Calculated properties

[r2SCAN] Ga2NAs [P3m1], -1.2% biaxial strain in the (0001) plane: energy relative to the unstrained structure = 3.251 meV/atom, mean in-plane stress σ_∥ (positive = tensile) = -2.594 GPa
[SevenNet-0 (machine-learned potential)] RuNiGe4 [R-3m], +2% biaxial strain in the (11-20) plane: energy relative to the unstrained structure = 3.138 meV/atom, mean in-plane stress σ_∥ (positive = tensile) = 1.333 GPa
[PET-OMAD-S (machine-learned potential)] CaMg2Bi2 [P-3m1], +1% biaxial strain in the (0001) plane, other dimensions held: energy relative to the unstrained structure = 1.624 meV/atom, mean in-plane stress σ_∥ (positive = tensile) = 0.874 GPa
[PBEsol] SnSb [Pmna], -1% biaxial strain in the (001) plane (remark: doubtful): energy relative to the unstrained structure = 1.035 meV/atom
[MACE-MPA-0 (machine-learned potential)] HfZrO4 [P-4m2], +3% biaxial strain in the (100) plane, other dimensions held: energy relative to the unstrained structure = 20.73 meV/atom, mean in-plane stress σ_∥ (positive = tensile) = 8.711 GPa
[revPBE] MgZn2O3 [I-4m2], -1.2% biaxial strain in the (001) plane: energy relative to the unstrained structure = 1.205 meV/atom, mean in-plane stress σ_∥ (positive = tensile) = -1.238 GPa
[Tersoff (force field)] Ge3Si [Pmn21], +1.5% uniaxial strain along [001]: energy relative to the unstrained structure = 2.171 meV/atom, uniaxial tensile stress (negative in compression) = 2.126 GPa
[PBE+D2] wurtzite AlAs, -1.5% biaxial strain in the (0001) plane: energy relative to the unstrained structure = 5.334 meV/atom, mean in-plane stress σ_∥ (positive = tensile) = -2.575 GPa
[r2SCAN] TlAg3Se2 [C2/m], -0.8% biaxial strain in the (001) plane: energy relative to the unstrained structure = 0.455 meV/atom, mean in-plane stress σ_∥ (positive = tensile) = -0.371 GPa
[PBEsol] Ta2O5 [Cmmm], +2% biaxial strain in the (100) plane, other dimensions held: energy relative to the unstrained structure = 18.89 meV/atom, mean in-plane stress σ_∥ (positive = tensile) = 10.73 GPa
[GFN1-xTB (tight binding)] WMo3S5Se3 [Cm], -0.75% biaxial strain in the (100) plane (remark: doubtful: it relaxed to a cell whose proportions differ from the given one's by over 8%): energy relative to the unstrained structure = 1.202 meV/atom, mean in-plane stress σ_∥ (positive = tensile) = -1.417 GPa
[SevenNet-0 (machine-learned potential)] H-phase Ti2AlN, -2.4% biaxial strain in the (0001) plane, other dimensions held: energy relative to the unstrained structure = 16.05 meV/atom, mean in-plane stress σ_∥ (positive = tensile) = -8.614 GPa
[PET-OMAD-S (machine-learned potential)] Ge2Sb2Te5 [Cm], +1.2% biaxial strain in the (100) plane: energy relative to the unstrained structure = 2.428 meV/atom, mean in-plane stress σ_∥ (positive = tensile) = 1.067 GPa
[PBE] Mg3SbBi [P3m1], +1.6% biaxial strain in the (0001) plane: energy relative to the unstrained structure = 3.906 meV/atom, mean in-plane stress σ_∥ (positive = tensile) = 1.317 GPa
[PET-OMAD-S (machine-learned potential)] Ba2ZrTiO6 [P4/mmm], +0.8% uniaxial strain along [001]: energy relative to the unstrained structure = 0.674 meV/atom, uniaxial tensile stress (negative in compression) = 1.980 GPa
[LDA] In2AsSb [P-4m2], -2.25% biaxial strain in the (100) plane, other dimensions held: energy relative to the unstrained structure = 12.47 meV/atom, mean in-plane stress σ_∥ (positive = tensile) = -3.055 GPa
[PBE] YScO3 [P63/mmc], +1.5% biaxial strain in the (0001) plane: energy relative to the unstrained structure = 4.872 meV/atom, mean in-plane stress σ_∥ (positive = tensile) = 3.842 GPa
[PET-OMat-S (machine-learned potential)] spinel Y2CdS4 [Fd-3m], -1.5% biaxial strain in the (001) plane: energy relative to the unstrained structure = 2.623 meV/atom, mean in-plane stress σ_∥ (positive = tensile) = -1.098 GPa
[GFN1-xTB (tight binding)] Al3PAs2 [P3m1], +1% biaxial strain in the (11-20) plane: energy relative to the unstrained structure = 1.718 meV/atom, mean in-plane stress σ_∥ (positive = tensile) = 1.268 GPa
[SevenNet-l3i5+D3(BJ) (machine-learned potential)] wurtzite CdS, -1% biaxial strain in the (10-10) plane: energy relative to the unstrained structure = 1.013 meV/atom, mean in-plane stress σ_∥ (positive = tensile) = -0.642 GPa
[MACE-MPA-0 (machine-learned potential)] CuCr4VS8 [F-43m], +1.5% biaxial strain in the (001) plane (remark: not the ground state): energy relative to the unstrained structure = 2.672 meV/atom, mean in-plane stress σ_∥ (positive = tensile) = 1.606 GPa
[PBEsol] hieratite (K2SiF6), -1.5% uniaxial strain along [111]: energy relative to the unstrained structure = 0.263 meV/atom, uniaxial tensile stress (negative in compression) = -0.419 GPa
[PBE] GeSiO4 [C2], +0.75% biaxial strain in the (001) plane: energy relative to the unstrained structure = 0.153 meV/atom, mean in-plane stress σ_∥ (positive = tensile) = 0.533 GPa
[PET-OMAD-S+D3(BJ) (machine-learned potential)] WMo3S8 [Cm], -2% uniaxial strain along [010]: energy relative to the unstrained structure = 4.872 meV/atom, uniaxial tensile stress (negative in compression) = -4.846 GPa